Relaxed structures from a DFT study of aniline adsorbed on GaN(10-10), with one NH2 on each top Ga and one H on each top N

They can include metastable forms and reference structures, such as a clean host or a free molecule. Learned potentials proposed many of the starting structures, and made any amorphous part.

A slab (C6Ga48H43N61), relaxed in r2SCAN+rVV10 with the first 72 atoms held:
158
Lattice="10.8451 0 0 -4.9375 9.0948 0 0 0 35" pbc="T T F"
H 2.153 0.94 5
H 4.947 2.454 5.001
H 7.739 3.969 5
H -0.313 5.485 5.001
H 2.476 7.003 5
H 5.271 8.517 5.001
H 4.32 0.944 5.148
H 7.113 2.458 5.148
H -0.94 3.975 5.149
H 1.854 5.49 5.149
H 4.644 7.007 5.148
H -3.407 8.523 5.148
N 1.445 0.383 5.471
N 4.237 1.899 5.471
N 7.03 3.414 5.471
N -1.023 4.93 5.472
N 1.769 6.446 5.472
N 4.561 7.962 5.471
H 8.385 1.216 6.479
H 0.332 2.733 6.479
H 3.125 4.248 6.479
H 5.918 5.764 6.479
H -2.135 7.279 6.479
H 0.656 8.796 6.479
Ga 1.394 0.711 7.309
Ga 4.186 2.227 7.309
Ga 6.979 3.743 7.309
Ga -1.074 5.258 7.309
Ga 1.718 6.775 7.31
Ga 4.51 8.29 7.309
N 8.537 0.934 7.448
N 0.484 2.45 7.448
N 3.276 3.966 7.448
N 6.068 5.481 7.448
N -1.985 6.997 7.448
N 0.807 8.513 7.448
Ga 6.809 0.778 8.312
N 3.084 0.95 8.274
Ga -1.244 2.294 8.312
N 5.876 2.466 8.274
Ga 1.548 3.81 8.312
N 8.668 3.982 8.274
Ga 4.341 5.326 8.312
N 0.615 5.498 8.275
Ga -3.712 6.841 8.312
N 3.407 7.013 8.274
Ga -0.92 8.357 8.312
N 6.199 8.529 8.274
N 7.122 0.198 10.128
Ga 2.789 1.514 10.105
N -0.93 1.714 10.127
Ga 5.582 3.03 10.106
N 1.862 3.23 10.127
Ga 8.374 4.546 10.106
N 4.654 4.745 10.127
Ga 0.321 6.062 10.106
N -3.399 6.261 10.127
Ga 3.113 7.577 10.106
N -0.607 7.777 10.128
Ga 5.905 9.093 10.105
Ga 5.421 0.001 11.048
N 1.697 0.198 11.031
Ga 8.213 1.517 11.047
N 4.489 1.714 11.031
Ga 0.16 3.033 11.048
N 7.282 3.229 11.032
Ga 2.952 4.549 11.048
N -0.771 4.745 11.031
Ga 5.745 6.064 11.048
N 2.021 6.261 11.031
Ga -2.309 7.58 11.048
N 4.813 7.777 11.031
Ga 1.394 0.76 12.865
N 8.517 0.955 12.876
Ga 4.186 2.275 12.864
N 0.464 2.471 12.878
Ga 6.977 3.79 12.862
N 3.256 3.987 12.879
Ga -1.073 5.307 12.861
N 6.046 5.502 12.876
Ga 1.721 6.824 12.862
N -2.005 7.019 12.876
Ga 4.511 8.339 12.864
N 0.788 8.535 12.875
Ga 6.816 0.757 13.799
N 3.094 0.958 13.789
Ga 9.608 2.27 13.799
N 5.887 2.471 13.786
Ga 1.557 3.786 13.802
N 8.68 3.984 13.777
Ga 4.348 5.304 13.801
N 0.632 5.502 13.777
Ga 7.137 6.822 13.796
N 3.422 7.02 13.787
Ga -0.913 8.339 13.796
N -4.634 8.538 13.792
Ga -0.006 0.015 15.615
N 7.115 0.198 15.628
Ga 2.786 1.526 15.613
N 9.908 1.709 15.632
Ga 5.575 3.048 15.606
N 1.852 3.221 15.637
Ga 8.362 4.568 15.59
N 4.643 4.741 15.63
Ga 0.316 6.091 15.589
N 7.43 6.258 15.618
Ga 3.108 7.6 15.605
N -0.612 7.782 15.619
N 1.721 0.161 16.491
N 4.511 1.69 16.491
N 7.304 3.208 16.477
N -0.756 4.736 16.45
N 2.038 6.24 16.474
N 4.832 7.75 16.492
Ga 8.216 1.485 16.589
Ga 0.153 3.018 16.572
Ga 2.959 4.516 16.587
Ga 5.755 6.021 16.594
Ga -2.291 7.524 16.585
Ga 0.491 9.057 16.594
H 4.317 2.054 17.431
H 7.123 3.595 17.411
H -0.934 5.117 17.388
H 1.856 6.607 17.414
H 4.661 8.104 17.438
H 1.593 0.47 17.457
N 3.231 3.888 18.35
N 6.085 5.335 18.316
N -1.935 6.809 18.29
N 0.825 8.39 18.329
N 8.518 0.863 18.35
N 0.339 2.523 18.395
H -2.648 6.127 18.543
H 7.852 0.123 18.571
H -0.389 1.839 18.603
H 2.41 3.357 18.632
H 5.364 4.677 18.599
H 0.102 7.717 18.584
H 5.747 0.009 19.05
H 0.152 3.313 19.008
H 3.32 4.639 19.028
H -1.955 7.503 19.029
H 8.38 1.576 19.061
H 6.162 6.025 19.057
H 1.713 1.51 19.347
H 5.784 9.063 19.666
N 2.383 0.853 19.765
H 3.213 1.304 20.118
C -4.431 8.559 20.394
C -3.1 8.966 20.574
H 4.854 7.234 21
C 5.89 7.519 21.148
C -2.321 8.295 21.527
H -1.289 8.597 21.675
C 6.671 6.849 22.085
C -2.855 7.249 22.266
H 6.257 6.036 22.668
H -2.231 6.744 22.994

A slab (C6Ga48H43N61), relaxed in r2SCAN+rVV10 with the first 72 atoms held:
158
Lattice="10.8451 0 0 -4.9375 9.0948 0 0 0 35" pbc="T T F"
H 2.153 0.94 5
H 4.947 2.454 5.001
H 7.739 3.969 5
H -0.313 5.485 5.001
H 2.476 7.003 5
H 5.271 8.517 5.001
H 4.32 0.944 5.148
H 7.113 2.458 5.148
H -0.94 3.975 5.149
H 1.854 5.49 5.149
H 4.644 7.007 5.148
H -3.407 8.523 5.148
N 1.445 0.383 5.471
N 4.237 1.899 5.471
N 7.03 3.414 5.471
N -1.023 4.93 5.472
N 1.769 6.446 5.472
N 4.561 7.962 5.471
H 8.385 1.216 6.479
H 0.332 2.733 6.479
H 3.125 4.248 6.479
H 5.918 5.764 6.479
H -2.135 7.279 6.479
H 0.656 8.796 6.479
Ga 1.394 0.711 7.309
Ga 4.186 2.227 7.309
Ga 6.979 3.743 7.309
Ga -1.074 5.258 7.309
Ga 1.718 6.775 7.31
Ga 4.51 8.29 7.309
N 8.537 0.934 7.448
N 0.484 2.45 7.448
N 3.276 3.966 7.448
N 6.068 5.481 7.448
N -1.985 6.997 7.448
N 0.807 8.513 7.448
Ga 6.809 0.778 8.312
N 3.084 0.95 8.274
Ga -1.244 2.294 8.312
N 5.876 2.466 8.274
Ga 1.548 3.81 8.312
N 8.668 3.982 8.274
Ga 4.341 5.326 8.312
N 0.615 5.498 8.275
Ga -3.712 6.841 8.312
N 3.407 7.013 8.274
Ga -0.92 8.357 8.312
N 6.199 8.529 8.274
N 7.122 0.198 10.128
Ga 2.789 1.514 10.105
N -0.93 1.714 10.127
Ga 5.582 3.03 10.106
N 1.862 3.23 10.127
Ga 8.374 4.546 10.106
N 4.654 4.745 10.127
Ga 0.321 6.062 10.106
N -3.399 6.261 10.127
Ga 3.113 7.577 10.106
N -0.607 7.777 10.128
Ga 5.905 9.093 10.105
Ga 5.421 0.001 11.048
N 1.697 0.198 11.031
Ga 8.213 1.517 11.047
N 4.489 1.714 11.031
Ga 0.16 3.033 11.048
N 7.282 3.229 11.032
Ga 2.952 4.549 11.048
N -0.771 4.745 11.031
Ga 5.745 6.064 11.048
N 2.021 6.261 11.031
Ga -2.309 7.58 11.048
N 4.813 7.777 11.031
Ga 1.396 0.759 12.865
N 8.519 0.957 12.876
Ga 4.187 2.276 12.864
N 0.464 2.47 12.877
Ga 6.979 3.79 12.865
N 3.256 3.987 12.877
Ga -1.075 5.306 12.862
N 6.049 5.502 12.876
Ga 1.72 6.823 12.862
N -2.006 7.018 12.876
Ga 4.513 8.34 12.862
N 0.788 8.535 12.876
Ga 6.817 0.759 13.798
N 3.096 0.958 13.791
Ga 9.61 2.272 13.802
N 5.887 2.472 13.79
Ga 1.555 3.785 13.799
N -2.164 3.986 13.786
Ga 4.35 5.303 13.798
N 0.628 5.5 13.777
Ga 7.139 6.819 13.799
N 3.425 7.02 13.778
Ga -0.913 8.338 13.796
N -4.631 8.536 13.79
Ga -0.006 0.018 15.609
N 7.119 0.204 15.623
Ga 2.789 1.53 15.613
N 9.912 1.714 15.633
Ga 5.578 3.043 15.612
N 1.855 3.222 15.63
Ga -2.477 4.562 15.604
N 4.646 4.737 15.627
Ga 0.311 6.087 15.59
N 7.434 6.253 15.625
Ga 3.108 7.606 15.593
N -0.619 7.777 15.619
N 2.037 6.25 16.449
N 1.72 0.17 16.49
N 4.514 1.682 16.499
N 7.304 3.204 16.49
N -0.749 4.726 16.478
N 4.833 7.751 16.482
Ga 8.223 1.478 16.596
Ga 0.169 3.003 16.591
Ga 2.949 4.534 16.565
Ga 5.751 6.023 16.588
Ga -2.297 7.532 16.585
Ga 0.501 9.043 16.596
H 1.568 0.496 17.448
H 4.338 2.028 17.447
H 7.119 3.58 17.427
H -0.927 5.11 17.413
H 1.855 6.628 17.388
H 4.654 8.115 17.423
N 8.56 0.831 18.339
N 6.043 5.353 18.332
N -1.976 6.876 18.322
N 0.863 8.315 18.291
N 0.45 2.43 18.385
N 3.174 3.986 18.354
H 7.874 0.118 18.585
H -0.226 1.692 18.59
H 2.395 3.376 18.598
H 5.285 4.721 18.588
H -2.691 6.204 18.59
H 0.119 7.672 18.56
H 0.236 3.177 19.042
H 3.138 4.761 19.009
H -1.996 7.623 19.012
H 0.913 8.999 19.04
H 8.473 1.542 19.058
H 6.069 6.067 19.052
H 2.185 1.464 19.678
H 4.336 2.612 19.737
N 2.591 0.632 20.092
C 4.699 1.807 20.37
H 1.912 0.119 20.633
H 6.627 2.686 20.627
C 3.853 0.732 20.668
C 5.994 1.838 20.871
C -0.604 8.802 21.493
C 6.474 0.812 21.679
H -1.246 7.959 21.726
C 0.691 8.846 21.988
H 7.485 0.839 22.065
H 1.042 8.037 22.617

A slab (C6Ga48H43N61), relaxed in r2SCAN+rVV10 with the first 72 atoms held:
158
Lattice="10.8451 0 0 -4.9375 9.0948 0 0 0 35" pbc="T T F"
H 2.153 0.94 5
H 4.947 2.454 5.001
H 7.739 3.969 5
H -0.313 5.485 5.001
H 2.476 7.003 5
H 5.271 8.517 5.001
H 4.32 0.944 5.148
H 7.113 2.458 5.148
H -0.94 3.975 5.149
H 1.854 5.49 5.149
H 4.644 7.007 5.148
H -3.407 8.523 5.148
N 1.445 0.383 5.471
N 4.237 1.899 5.471
N 7.03 3.414 5.471
N -1.023 4.93 5.472
N 1.769 6.446 5.472
N 4.561 7.962 5.471
H 8.385 1.216 6.479
H 0.332 2.733 6.479
H 3.125 4.248 6.479
H 5.918 5.764 6.479
H -2.135 7.279 6.479
H 0.656 8.796 6.479
Ga 1.394 0.711 7.309
Ga 4.186 2.227 7.309
Ga 6.979 3.743 7.309
Ga -1.074 5.258 7.309
Ga 1.718 6.775 7.31
Ga 4.51 8.29 7.309
N 8.537 0.934 7.448
N 0.484 2.45 7.448
N 3.276 3.966 7.448
N 6.068 5.481 7.448
N -1.985 6.997 7.448
N 0.807 8.513 7.448
Ga 6.809 0.778 8.312
N 3.084 0.95 8.274
Ga -1.244 2.294 8.312
N 5.876 2.466 8.274
Ga 1.548 3.81 8.312
N 8.668 3.982 8.274
Ga 4.341 5.326 8.312
N 0.615 5.498 8.275
Ga -3.712 6.841 8.312
N 3.407 7.013 8.274
Ga -0.92 8.357 8.312
N 6.199 8.529 8.274
N 7.122 0.198 10.128
Ga 2.789 1.514 10.105
N -0.93 1.714 10.127
Ga 5.582 3.03 10.106
N 1.862 3.23 10.127
Ga 8.374 4.546 10.106
N 4.654 4.745 10.127
Ga 0.321 6.062 10.106
N -3.399 6.261 10.127
Ga 3.113 7.577 10.106
N -0.607 7.777 10.128
Ga 5.905 9.093 10.105
Ga 5.421 0.001 11.048
N 1.697 0.198 11.031
Ga 8.213 1.517 11.047
N 4.489 1.714 11.031
Ga 0.16 3.033 11.048
N 7.282 3.229 11.032
Ga 2.952 4.549 11.048
N -0.771 4.745 11.031
Ga 5.745 6.064 11.048
N 2.021 6.261 11.031
Ga -2.309 7.58 11.048
N 4.813 7.777 11.031
Ga 1.396 0.76 12.864
N 8.518 0.956 12.875
Ga 4.186 2.275 12.865
N 0.464 2.47 12.877
Ga 6.978 3.791 12.865
N 3.256 3.986 12.878
Ga -1.076 5.306 12.862
N 6.048 5.502 12.879
Ga 1.719 6.822 12.861
N -2.007 7.017 12.876
Ga 4.513 8.339 12.861
N 0.787 8.534 12.876
Ga 6.817 0.76 13.796
N 3.096 0.959 13.792
Ga 9.608 2.272 13.8
N 5.886 2.473 13.79
Ga 1.556 3.785 13.799
N 8.679 3.987 13.787
Ga 4.349 5.301 13.802
N 0.628 5.499 13.776
Ga 7.14 6.82 13.801
N 3.424 7.017 13.776
Ga -0.916 8.338 13.796
N -4.631 8.536 13.787
Ga -0.008 0.021 15.605
N 7.118 0.203 15.619
Ga 2.787 1.53 15.616
N 9.908 1.714 15.628
Ga 5.578 3.041 15.614
N 1.856 3.224 15.632
Ga -2.477 4.563 15.607
N 4.645 4.735 15.638
Ga 0.309 6.083 15.589
N 7.436 6.256 15.63
Ga 3.108 7.607 15.588
N -0.622 7.773 15.617
N 2.036 6.251 16.448
N 1.717 0.17 16.493
N 4.514 1.676 16.492
N 7.303 3.205 16.492
N -0.748 4.723 16.477
N 4.83 7.755 16.473
Ga 8.221 1.477 16.594
Ga 0.164 3 16.59
Ga 2.945 4.534 16.572
Ga 5.751 6.032 16.586
Ga -2.297 7.536 16.593
Ga 0.502 9.038 16.585
H 1.547 0.524 17.439
H 7.109 3.568 17.431
H -0.93 5.111 17.41
H 1.857 6.634 17.385
H 4.648 8.121 17.414
H 4.388 1.985 17.458
N 8.555 0.811 18.33
N -1.967 6.848 18.314
N 0.86 8.31 18.283
N 0.468 2.377 18.351
N 3.127 4.042 18.396
N 6.021 5.41 18.352
H 0.145 7.629 18.534
H 7.835 0.137 18.587
H -0.199 1.639 18.573
H 2.405 3.35 18.602
H 5.196 4.885 18.635
H -2.691 6.194 18.6
H 2.927 4.831 19.007
H 6.111 6.164 19.026
H 0.85 8.993 19.033
H 8.539 1.526 19.05
H 0.33 3.091 19.061
H -1.882 7.536 19.056
H 4.514 3.048 19.339
H 2.71 1.482 19.709
N 5.205 2.402 19.738
H 6.04 2.862 20.067
C 3.37 0.976 20.407
C 4.701 1.401 20.55
H -3.083 8.708 21.041
C -2.047 9.009 21.16
C 5.521 0.729 21.466
H 6.553 1.045 21.586
C -1.224 8.335 22.058
C 0.093 8.756 22.203
H -1.603 7.504 22.638
H 0.75 8.25 22.901

A slab (C6Ga48H43N61), relaxed in r2SCAN+rVV10 with the first 72 atoms held:
158
Lattice="10.8451 0 0 -4.9375 9.0948 0 0 0 35" pbc="T T F"
H 2.153 0.94 5
H 4.947 2.454 5.001
H 7.739 3.969 5
H -0.313 5.485 5.001
H 2.476 7.003 5
H 5.271 8.517 5.001
H 4.32 0.944 5.148
H 7.113 2.458 5.148
H -0.94 3.975 5.149
H 1.854 5.49 5.149
H 4.644 7.007 5.148
H -3.407 8.523 5.148
N 1.445 0.383 5.471
N 4.237 1.899 5.471
N 7.03 3.414 5.471
N -1.023 4.93 5.472
N 1.769 6.446 5.472
N 4.561 7.962 5.471
H 8.385 1.216 6.479
H 0.332 2.733 6.479
H 3.125 4.248 6.479
H 5.918 5.764 6.479
H -2.135 7.279 6.479
H 0.656 8.796 6.479
Ga 1.394 0.711 7.309
Ga 4.186 2.227 7.309
Ga 6.979 3.743 7.309
Ga -1.074 5.258 7.309
Ga 1.718 6.775 7.31
Ga 4.51 8.29 7.309
N 8.537 0.934 7.448
N 0.484 2.45 7.448
N 3.276 3.966 7.448
N 6.068 5.481 7.448
N -1.985 6.997 7.448
N 0.807 8.513 7.448
Ga 6.809 0.778 8.312
N 3.084 0.95 8.274
Ga -1.244 2.294 8.312
N 5.876 2.466 8.274
Ga 1.548 3.81 8.312
N 8.668 3.982 8.274
Ga 4.341 5.326 8.312
N 0.615 5.498 8.275
Ga -3.712 6.841 8.312
N 3.407 7.013 8.274
Ga -0.92 8.357 8.312
N 6.199 8.529 8.274
N 7.122 0.198 10.128
Ga 2.789 1.514 10.105
N -0.93 1.714 10.127
Ga 5.582 3.03 10.106
N 1.862 3.23 10.127
Ga 8.374 4.546 10.106
N 4.654 4.745 10.127
Ga 0.321 6.062 10.106
N -3.399 6.261 10.127
Ga 3.113 7.577 10.106
N -0.607 7.777 10.128
Ga 5.905 9.093 10.105
Ga 5.421 0.001 11.048
N 1.697 0.198 11.031
Ga 8.213 1.517 11.047
N 4.489 1.714 11.031
Ga 0.16 3.033 11.048
N 7.282 3.229 11.032
Ga 2.952 4.549 11.048
N -0.771 4.745 11.031
Ga 5.745 6.064 11.048
N 2.021 6.261 11.031
Ga -2.309 7.58 11.048
N 4.813 7.777 11.031
Ga 1.394 0.759 12.865
N 8.517 0.954 12.877
Ga 4.185 2.275 12.864
N 0.464 2.47 12.878
Ga 6.977 3.79 12.862
N 3.255 3.986 12.878
Ga -1.073 5.307 12.862
N 6.046 5.502 12.876
Ga 1.72 6.823 12.862
N -2.006 7.018 12.876
Ga 4.511 8.339 12.864
N 0.788 8.534 12.875
Ga 6.816 0.756 13.799
N 3.094 0.957 13.789
Ga 9.609 2.27 13.8
N 5.887 2.47 13.785
Ga 1.556 3.786 13.802
N -2.164 3.984 13.777
Ga 4.347 5.304 13.801
N 0.631 5.502 13.779
Ga 7.137 6.822 13.796
N 3.422 7.02 13.788
Ga -0.913 8.338 13.796
N -4.635 8.537 13.792
Ga -0.007 0.015 15.615
N 7.115 0.195 15.627
Ga 2.786 1.526 15.612
N 9.907 1.709 15.633
Ga 5.573 3.047 15.604
N 1.852 3.22 15.636
Ga 8.362 4.569 15.59
N 4.641 4.74 15.629
Ga 0.316 6.089 15.593
N 7.43 6.258 15.617
Ga 3.108 7.597 15.607
N -0.612 7.78 15.619
N 1.72 0.163 16.491
N 4.511 1.688 16.489
N 7.301 3.21 16.473
N -0.757 4.734 16.456
N 2.039 6.237 16.478
N 4.833 7.749 16.495
Ga 8.212 1.487 16.585
Ga 0.156 3.014 16.575
Ga 2.959 4.513 16.589
Ga 5.756 6.018 16.595
Ga -2.293 7.524 16.584
Ga 0.491 9.056 16.593
H 4.321 2.058 17.428
H 7.121 3.595 17.407
H -0.934 5.111 17.395
H 1.856 6.606 17.418
H 4.663 8.097 17.442
H 1.581 0.474 17.455
N 3.239 3.861 18.342
N 6.088 5.324 18.312
N -1.939 6.837 18.299
N 0.82 8.389 18.329
N 8.499 0.886 18.353
N 0.356 2.501 18.393
H 7.844 0.136 18.573
H -0.404 1.853 18.607
H 2.438 3.296 18.616
H 5.37 4.658 18.585
H -2.647 6.152 18.561
H 0.094 7.72 18.584
H 5.746 0.01 19.049
H 0.213 3.297 19.011
H 3.317 4.594 19.041
H -1.983 7.556 19.014
H 8.339 1.603 19.055
H 6.142 6.011 19.058
H 1.643 1.384 19.448
H 5.577 9.09 19.602
N 2.23 0.675 19.897
H 3.052 1.056 20.338
C 6.12 8.509 20.341
C -3.382 8.798 20.622
H 4.422 7.295 20.788
C 5.466 7.488 21.016
C -2.722 8.027 21.588
H -1.68 8.233 21.812
C 6.127 6.719 21.968
C -3.384 7.001 22.246
H 5.614 5.92 22.488
H -2.851 6.417 22.987
